Formula	Symmetry	System	Theory	Remark	Result
Al7InN8	Cm	Nb(In), chemically ordered alloy	DD-RSH-CAM	-	ZPL position for hole capture by a center of charge +1 3.25 eV; lattice relaxation energy for hole capture by the +1 charge state 0.73 eV; average vibrational quantum for hole capture by a center of charge +1 91 meV; S (Huang–Rhys, lower bound) for h⁺ capture at q = +1 8.0; classical barrier ΔEb for non-radiative hole capture in the +1 charge state 2.19 eV; luminescence peak if a centre of charge +1 captures a hole radiatively 2.52 eV
single Sb atom on unsupported 1H-phase MoTe2 monolayer with one substitutional O at an upper-face Te site	-	-	HSE06+rVV10 on r²SCAN+rVV10 geometries	the same calculation in r2SCAN+rVV10 missed its lab check	binding strength at the deepest site, measured from the isolated atom (positive if bound) 0.61 eV; saddle-point energy for passing through, measured from the free-atom limit 1.19 eV; energy at the global minimum site vs. adatom on the pristine sheet -0.12 eV; transition-state energy of through-layer migration, adatom on the pristine layer as reference 1.68 eV
alpha-quartz O2Si	-	H(i), total spin moment of 0 μB in the +1 charge state and 1 μB in the 0 charge state	r2SCAN	one charge is never the lowest (negative U); this method missed its lab check	(+/0) defect level above the top of the valence band 4.54 eV; donor ionization energy (+/0) 2.07 eV
monoclinic HfO2	P2_1/c	Ru(i), total spin moment of 2 μB in the +4 charge state and 1 μB in the +3 charge state	DD-r²SCAN	an unsure charge correction; the host also self-traps holes; such values missed their lab check	vertical photoluminescence energy for hole capture at charge +3 0.44 eV; vertical absorption energy for exciting a valence band electron to the defect at charge +4 2.38 eV
H interstitial in low-density amorphous InGaZnO4 (4.75 g/cm³)	-	-	HSE06 (relaxed in HSE06)	a learned potential made the glass; not checked against measurements; the RPA puts such levels lower in energy	SD over sites of the (+1/-1) CTL (hydridic H only at q = -1) 0.17 eV
excess K atom in BPSG with B:P:Si = 3:2:14	-	total charge +1, EF halfway between the band edges, sample mean over cells with the metal at each cell's lowest-energy site	PBEsol on r²SCAN geometries	not checked against measurements; the glass is a bond-switching model	solution energy referenced to bulk K -2.48 eV; solution energy relative to a free K atom -3.41 eV
F_O defect in a-In-Ga-Zn-O with a cation ratio of In:Ga:Zn = 10:1:1	-	mean value over the sites	HSE06	a learned potential made the glass; not checked against measurements	energy of reaction of ½F2 with the oxygen vacancy of charge +2 to give a filled site of charge +1 (Fermi level at the bottom of the conduction band, negative if energetically favourable) -4.19 eV
Si(100)-(2×1), with one F on each dimer atom	-	etch step (*Si)2(*SiF)Si• + Br2(g) → (*Si)2(*SiF)SiBr + Br(g) (the dangling bond taking Br from Br2), 1.18 nm² cell	HSE06-D3(BJ)//r²SCAN+rVV10	its k-points omit Γ, so the gap may be too wide	calculated thin-slab bandgap (before the etch step, surface states included) 1.44 eV; position of the slab's highest filled level prior to reaction, with the vacuum level set to zero -6.73 eV; E_LUMO (slab, before reaction, vs. vacuum) -5.29 eV
gaseous Mo(CO)2(PH3)	-	name: dicarbonyl(phosphine)molybdenum	ωB97M-V//ωB97X-D3(BJ)	-	Mo(4d) character of the hole left by vertical ionisation 75 %; O(2p) character of the hole left by vertical ionisation 10 %; C(2p) character of the hole left by vertical ionisation 7 %; H(1s) character of the hole left by vertical ionisation 6 %; rms radius of the orbital vacated by ionization without geometry relaxation 1.7 Å
a-SiC:H with 42 at.% H (modeled as Si40C44H60)	-	reaction Si-Si + H2 → Si-H + H-Si of one molecule with one Si-Si bond, at one 2.29 Å bond picked for a low transition state, with the attacked Si bonded to 2 C and 2 Si, and the leaving Si to 1 H, 2 C and 1 Si at angles of 94°, 107° and 116° to the bond	r²SCAN on r²SCAN+rVV10 geometries	barely checked against measurements; the glass is a bond-switching model; other bonds change too; probably about 0.2 eV too low, to judge by coupled cluster on molecules	TS energy (relative to the isolated molecule and bare glass) 1.65 eV; barrier height from the molecule's lowest-energy configuration adjacent to the bond 1.43 eV
CH3CCH(a) → CH3CC(a) + H(a) on the Si-terminated (10-12) face of NbSi2	-	-	RPBE//rev-vdW-DF2	not checked against measurements	ΔE of reaction with adsorbates at infinite separation 0.04 eV
beta-N4Si3	P6_3/m	La interstitial migration, path: the lowest for long-range travel along one line, charge +3	HSE06	not checked against measurements	migration energy barrier 0.32 eV; activation volume for migration (positive when the barrier increases with pressure) -0.2 Å3; strain derivative of the migration barrier for biaxial strain in the (001) plane (tensile positive) -23 meV/%; strain derivative of the migration barrier for uniaxial stress along [100] (tensile strain positive) -7 meV/%
AlN(10-10), with one OH on each top Al and one H on each top N	-	surface Al atom (bonded to 4 N; 2.6 Å below the surface's top heavy atom; one of 6 alike)	r²SCAN+rVV10	the surface is metastable, as it has a lower form	Al-N bond distance 1.88 Å
an O vacancy in amorphous In2O3	-	180-atom sample no. 7	DD-PBE0 + transition-state theory with r²SCAN prefactors	a learned potential made the glass; not checked against measurements; corrected for the glass's own relaxation	Ea of defect diffusion in charge state +2, 100–400 °C 1.66 eV; log₁₀(D₀ / cm² s⁻¹) for charge state +2, 100–400 °C 0.4
gaseous PtI	-	name: platinum monoiodide	r²SCAN-D4//ωB97X-D3(BJ)	not checked against measurements; includes a large, rough spin-orbit shift; probably a little low, as the bonds to iodine come out too short	E(neutral) − E(anion) with both at the neutral equilibrium geometry 2.33 eV
180° ferroelectric domain wall lying in the (31-40) plane of wurtzite ZnO	-	IDB*-type boundary kinked every 3½ cells, advancing by displacement of its kinks, biaxially strained by -3% in the plane normal to the polar axis	r2SCAN	not checked against measurements	domain wall energy 224.3 mJ/m²; ΔE‡ for a one-step displacement of the whole domain wall, per wall area 95.5 mJ/m²; polarisation change across the domain wall 196.0 μC cm⁻²